DFT results

[r2SCAN] amorphous InGaZnO4 of low density (5.53 g/cm³), Zn atom (bonded to 4 O; 3.61 Å from the defect) at interstitial H (charge -1; as H on metal; nearest metals Zn at 1.7 Å, Zn at 1.9 Å, Zn at 2.1 Å, Ga at 2.7 Å and Zn at 2.7 Å) (remark: not checked against measurements; a learned potential made the glass; usually not the lowest form at this charge; without the cell's charged background, about 0.2 eV higher per unit of positive charge; with the core hole its sign may differ): Zn 1s BE shift (initial state only) vs. mean Zn BE of the defect-free film = -0.73 eV, defect-induced initial-state shift in the Zn 1s binding energy of the same atom = -0.19 eV